Simulation summary

As measured, Si (Fd-3m) has a surface energy of 1.24 J/m² (single crystal, solid-vapour). r2SCAN meta-GGA gives the (010) surface plane of open-framework silicon (Si24) (top layer Si, then Si and, on the other side, top layer Si, then Si and Si) an average surface energy of the two slab faces of 1.49 J/m^2 and a half the trace of the mean surface stress tensor (tensile positive) of 0.1 N/m.